Task: estimate the DD-RSH-CAM result for the point defect K_Cs in CsHF in C2/m, No. 12 (1 in 8).
Answer: calculated widest gap near the Fermi level 10.91 eV and calculated gap between filled and empty levels 10.91 eV

Q: What does DD-RSH-CAM give for Cd3HgZn3Te7 in Cm, No. 8?
A: The calculated widest gap near the Fermi level is 1.497 eV and the calculated gap between filled and empty levels is 1.497 eV.

Task: estimate the DD-r²SCANH result for the point defect Sc_In in cubic indium germanate (1 in 8).
Answer: calculated widest gap near the Fermi level 4.348 eV and calculated gap between filled and empty levels 4.348 eV
Measurements on undoped In2Ge2O7 (C2/m) find a band gap of 4.43 eV.

Q: What does HSE12 give for a 2D sheet of TeSe2?
A: The calculated widest gap near the Fermi level is 1.101 eV and the calculated gap between filled and empty levels is 1.101 eV.

Q: What does PBE0 give for the point defect Cl_Se (next to 1 Si and 1 Sn) in ordered Sn0.25Ge0.5Si0.25Se2 in P2, No. 3 (1 in 16)?
A: The calculated widest gap near the Fermi level is 1.616 eV, the calculated gap between filled and empty levels is 1.616 eV, the net spin moment of the cell is 1 μB and the largest spin moment on one atom is 0.220 μB.

Task: estimate the HSE12 result for ordered In0.6Ga0.4As0.6Sb0.4 in F222, No. 22.
Answer: calculated widest gap near the Fermi level 0.510 eV and calculated gap between filled and empty levels 0.510 eV

Task: estimate the HSE06 hybrid DFT result for the point defect Sn_As (site 2 of 4) in ordered GaAs0.625Sb0.375 in P-4, No. 81 (1 in 10).
Answer: calculated widest gap near the Fermi level 0.767 eV and calculated gap between filled and empty levels 0.000 eV

Task: estimate the HSE06 hybrid DFT result for the neutral point defect Zn_i in ordered Cd0.75Zn0.25Se0.5Te0.5 in Amm2, No. 38 (32-atom cell).
Answer: calculated widest gap near the Fermi level 0.770 eV and calculated gap between filled and empty levels 0.770 eV

Task: estimate the HSE06 hybrid DFT result for P substituting for As (site 1 of 6) in In5Ga3As8 in Pmm2 (1 in 16).
Answer: calculated widest gap near the Fermi level 0.630 eV and calculated gap between filled and empty levels 0.630 eV

Task: estimate the HSEsol+SOC result for the neutral point defect Ar_i in Cs3K2AuAs2 in R-3m, No. 166 (32-atom cell).
Answer: calculated widest gap near the Fermi level 1.290 eV and calculated gap between filled and empty levels 1.290 eV

Q: What does HSE06 hybrid DFT give for Al substituting for Zn (site 1 of 2) in MgCd4Zn2Te7 in Imm2 (1 in 4) (remark: doubtful: the cell isn't fully relaxed)?
A: The calculated widest gap near the Fermi level is 1.575 eV and the calculated gap between filled and empty levels is 0.000 eV.

Q: What does r²SCAN+rVV10 give for the point defect Pb_Mo (site 2 of 2) in Zn3Mo2O9 in P21/m, No. 11 (1 in 4)?
A: The calculated widest gap near the Fermi level is 1.391 eV and the calculated gap between filled and empty levels is 0.000 eV.

Q: What does vdW-DF3-opt1 give for NaScIn2Cl6 in R3, No. 146?
A: The calculated widest gap near the Fermi level is 3.062 eV and the calculated gap between filled and empty levels is 3.062 eV.

Q: What does DSH give for the point defect Te_Ag in silver dicyanamide in Pnma, No. 62 (1 in 8) (remark: doubtful: the run may have ended in a false, metastable or unconverged electronic or spin state)?
A: The calculated widest gap near the Fermi level is 3.426 eV, the calculated gap between filled and empty levels is 0.000 eV and the largest spin moment on one atom is 0.510 μB.

Q: What does DFT (PBEsol) give for the point defect Ti_Sc in a sheet of scandium oxybromide (1 in 8) (remark: doubtful)?
A: The calculated widest gap near the Fermi level is 2.602 eV.

Q: What does r2SCAN meta-GGA give for the point defect Gd_Sc in wolframite-type scandium tantalate (1 in 4)?
A: The calculated widest gap near the Fermi level is 4.559 eV and the calculated gap between filled and empty levels is 4.559 eV.

Task: estimate the B3LYP result for Se substituting for Br (next to 1 Fe) in Cs3FeBr5 in I4/mcm (1 in 20).
Answer: calculated widest gap near the Fermi level 2.822 eV, calculated gap between filled and empty levels 2.822 eV, net spin moment of the cell 17 μB and largest spin moment on one atom 3.735 μB

Q: What does HISS give for the point defect Ge_Sn in ordered Sn0.5Si0.5O2 in Cmmm, No. 65 (1 in 4)?
A: The calculated widest gap near the Fermi level is 5.762 eV and the calculated gap between filled and empty levels is 5.762 eV.

Q: What does HSE06 hybrid DFT give for ordered GaAs0.75Sb0.25 in Cm, No. 8?
A: The calculated widest gap near the Fermi level is 0.313 eV and the calculated gap between filled and empty levels is 0.313 eV.
In the lab, GaAs0.75Sb0.25 (alloy, F-43m) shows a band gap of 1.08 eV (film, 300 K, photoemission).

Q: What does TASK give for Ga7AlTe2Se6 in P3m1?
A: The calculated widest gap near the Fermi level is 1.605 eV and the calculated gap between filled and empty levels is 1.605 eV.

Q: What does DFT (PBEsol) give for the point defect Ca_Y in delafossite YCuO2 in R-3m, No. 166 (1 in 7) (remark: doubtful: the moment doesn't fit the electron count, so bands are partly filled on this k-mesh)?
A: The calculated widest gap near the Fermi level is 2.803 eV and the calculated gap between filled and empty levels is 0.000 eV.
Experimentally, undoped YCuO2 (phase not stated) has an optical gap of 3.5 eV.

Task: estimate the HISS result for the point defect Bi_S (site 1 of 2) in Cu2CdSiS3Te in Cm, No. 8 (1 in 12).
Answer: calculated widest gap near the Fermi level 0.746 eV, calculated gap between filled and empty levels 0.746 eV, net spin moment of the cell 1 μB and largest spin moment on one atom 0.235 μB

Task: estimate the DFT (PBEsol) result for GeAl2O4 in Ama2.
Answer: calculated widest gap near the Fermi level 4.119 eV and calculated gap between filled and empty levels 4.119 eV

Task: estimate the DFT (PBEsol) result for the neutral point defect F_i in zinc titanium nitride in I-42d, No. 122 (40-atom cell).
Answer: calculated widest gap near the Fermi level 1.670 eV and calculated gap between filled and empty levels 0.000 eV